Calculated properties

monoclinic Pd$_{3}$Co$_{2}$In$_{2}$ in C2/m by GGA-PBEsol -> theoretical band gap 0.00 eV
Co3Pt2Si5 in P4/mmm by HSE -> lowest optical phonon at the zone centre (negative if imaginary) -63.66 cm⁻¹
SrAuBi in P63/mmc by SCAN -> formation energy -0.91 eV per atom
monoclinic Cd$_{5}$Be$_{2}$STe$_{6}$ in Cm by PET-OMat-S+D3(BJ) (machine-learned potential) -> formation energy -0.37 eV per atom
rhombohedral CrP$_{2}$Se$_{6}$ in R3, (0001) plane strained biaxially by -1.5% by rev-vdW-DF2 -> volume 23.5 Å³ per atom
tetragonal CuAuInAlTe$_{4}$ in I$\bar{4}$, (110) plane strained biaxially by +0.8% by r2SCAN+rVV10+SOC -> energy relative to the unstrained cell 1.103 meV/atom, mean in-plane stress, positive in tension 0.743 GPa
cubic YCdAl$_{4}$ in F$\bar{4}$3m by LDA -> density of states within about 0.2 eV of the Fermi level 0.718 states/eV per atom
hexagonal ZnPbSi$_{4}$N$_{2}$ in P$\bar{6}$m2 by rev-vdW-DF2 (remark: doubtful: it includes the strain energy of another functional's geometry) -> formation energy 0.14 eV per atom
SnO2 in Fd-3m, -3.6% uniaxial strain along [110], other dimensions held by GGA-PBEsol -> theoretical smallest direct gap 2.016 eV; vs experiment: unstrained SnO2 (tetragonal, P42/mnm): band gap 3.6 eV
tetragonal SrAuZn$_{2}$Ga in I4mm by GGA-PBEsol -> lowest optical phonon at the zone centre (negative if imaginary) 52.73 cm⁻¹
cubic Hf$_{3}$Sn in Pm$\bar{3}$m by WC -> density of states within about 0.2 eV of the Fermi level 1.005 states/eV per atom, mean Fermi velocity 3.096 10⁵ m/s
ZrV2Se4Te2 in P3m1, spins ferromagnetic by mBEEF -> magnetic moment 0.26 μB per atom